DFT results

According to DFT (LDA), ScIn2N3 (P3m1) has a mean electron effective mass of 0.14 m_e.